Calculated properties

1. Br-substituted hydroxylated α-Al$_{2}$O$_{3}$(0001), initially 15.3 bridging OH per nm², with 0.7 per nm² of them replaced by Br, reaction OH(surface) + HBr(g) → Br(surface) + H2O(g), 1.37 nm² slab cell: rev-vdW-DF2//r2SCAN+rVV10 (remark: not checked against measurements) mean ΔE$_{rxn}$ from zero up to this coverage 0.30 eV
2. rearranged form of bare monoclinic HfO2(001), after replacing 2.8 O per nm² by S, reaction O(surface) + H2S(g) → S(surface) + H2O(g), 1.05 nm² slab cell: rev-vdW-DF2//r2SCAN+rVV10 (remark: not checked against measurements) mean ΔE$_{rxn}$ from zero up to this coverage -0.21 eV, average reaction energy from 0.9 per nm² to this coverage -0.17 eV
3. initially unpassivated aluminum (111) surface with hydrogen adsorbed to an areal density of 10.9 atoms/nm², reaction H(g) → H(surface), 0.83 nm² slab cell: r2SCAN+rVV10 (remark: this method missed its lab check; a rebuilt layer, which a real surface needn't reach) mean ΔE$_{rxn}$ from zero up to this coverage -2.26 eV
4. siloxane-bridged (0001) surface of α-quartz SiO$_{2}$, initially bare, after substitution of 2 F for each of 1.4 O atoms per nm², reaction O(surface) + F2(g) → 2 F(surface) + 1/2 O2(g), 1.44 nm² slab cell: HSE06//r2SCAN+rVV10 (remark: not checked against measurements) mean ΔE$_{rxn}$ from zero up to this coverage -4.86 eV
5. initially bare Ir(111), after adsorbing 23.6 H per nm², reaction 1/2 H2(g) → H(surface), 0.76 nm² cell: rev-vdW-DF2//r2SCAN+rVV10 (remark: r2SCAN+rVV10 missed its lab check) mean ΔE$_{rxn}$ from zero up to this coverage -0.29 eV, average reaction energy from 15.7 per nm² to this coverage -0.21 eV
6. hydroxylated anatase TiO$_{2}$(001), with 4.7 terminal OH per nm², after replacing 3.1 OH per nm² by Cl, reaction OH(surface) + 1/2 Cl2(g) → Cl(surface) + 1/2 O2(g) + 1/2 H2(g), 1.28 nm² slab cell: RPBE//r2SCAN+rVV10 (remark: not checked against measurements) mean ΔE$_{rxn}$ from zero up to this coverage 1.45 eV
7. Si$_{0.5}$Ge$_{0.5}$(100)-(2×1) with one H per dimer atom, after substituting Br for 6.5 H per nm², reaction H(surface) + HBr(g) → Br(surface) + H2(g), 1.23 nm² slab cell: RPBE//r2SCAN+rVV10 (remark: r2SCAN+rVV10 missed its lab check on metals; one random arrangement of the alloy) mean ΔE$_{rxn}$ from zero up to this coverage -0.56 eV, average reaction energy from 4.9 per nm² to this coverage -0.36 eV
8. initially clean Si(111)-(2×2) adatom–rest-atom surface after adsorption of 5.2 H atoms per nm², reaction H(g) → H(surface), 1.53 nm² slab cell: RPBE//r2SCAN+rVV10 (remark: r2SCAN+rVV10 missed its lab check on metals; a rebuilt layer, which a real surface needn't reach) mean ΔE$_{rxn}$ from zero up to this coverage -3.06 eV
9. initially unpassivated tungsten (110) surface with oxygen adsorbed to an areal density of 4.7 atoms/nm², reaction 1/2 O2(g) → O(surface), 0.85 nm² slab cell: RPBE//r2SCAN+rVV10 (remark: r2SCAN+rVV10 missed its lab check) mean ΔE$_{rxn}$ from zero up to this coverage -3.84 eV, average reaction energy from 3.5 per nm² to this coverage -3.71 eV
10. initially unpassivated rhodium (100) surface with oxygen adsorbed to an areal density of 13.9 atoms/nm², reaction H2O(g) → O(surface) + H2(g), 1.15 nm² slab cell: RPBE//r2SCAN+rVV10 (remark: r2SCAN+rVV10 missed its lab check; a rebuilt layer, which a real surface needn't reach) mean ΔE$_{rxn}$ from zero up to this coverage 1.18 eV
11. initially bare Pt(111), after adsorbing 30.0 H per nm², reaction 1/2 H2(g) → H(surface), 0.80 nm² cell: r2SCAN+rVV10 (remark: this method missed its lab check; a rebuilt layer, which a real surface needn't reach; r2SCAN+rVV10's magnetism here may be an artefact) mean ΔE$_{rxn}$ from zero up to this coverage -0.27 eV, average reaction energy from 22.5 per nm² to this coverage 0.04 eV
12. β-Si$_{3}$N$_{4}$(0001) with 6.0 OH and 6.0 NH per nm², after replacing 2.0 OH per nm² by F, reaction OH(surface) + HF(g) → F(surface) + H2O(g), 1.50 nm² slab cell: RPBE//r2SCAN+rVV10 (remark: not checked against measurements; the starting surface has a lower form) mean ΔE$_{rxn}$ from zero up to this coverage -0.48 eV, average reaction energy from 0.7 per nm² to this coverage -0.50 eV
13. initially unpassivated copper (111) surface with nitrogen adsorbed to an areal density of 6.1 atoms/nm², reaction 1/2 N2(g) → N(surface), 0.66 nm² slab cell: rev-vdW-DF2//r2SCAN+rVV10 (remark: r2SCAN+rVV10 missed its lab check; a rebuilt layer, which a real surface needn't reach) mean ΔE$_{rxn}$ from zero up to this coverage 1.19 eV, average reaction energy from 4.6 per nm² to this coverage 1.34 eV
14. bixbyite-type In$_{2}$O$_{3}$(111) prehydroxylated with 3.4 OH/nm² in bridge sites, after uptake of 1.1 HF/nm², reaction HF(g) → HF(surface, split or whole), 1.78 nm² slab cell: r2SCAN+rVV10 (remark: not checked against measurements; a rebuilt layer, which a real surface needn't reach) mean ΔE$_{rxn}$ from zero up to this coverage -1.63 eV, average reaction energy from 0.6 per nm² to this coverage -1.64 eV
15. initially unpassivated molybdenum (110) surface with nitrogen adsorbed to an areal density of 4.8 atoms/nm², reaction N(g) → N(surface), 0.84 nm² slab cell: RPBE//r2SCAN+rVV10 (remark: r2SCAN+rVV10 missed its lab check) mean ΔE$_{rxn}$ from zero up to this coverage -6.48 eV
16. NiO(100), bare before modification, with each of 5.8 O per nm² replaced by 2 Cl, reaction O(surface) + 2 HCl(g) → 2 Cl(surface) + H2O(g), 1.38 nm² slab cell: rev-vdW-DF2//r2SCAN+rVV10 (remark: not checked against measurements; a rebuilt layer, which a real surface needn't reach) mean ΔE$_{rxn}$ from zero up to this coverage -1.62 eV, average reaction energy from 2.9 per nm² to this coverage -1.57 eV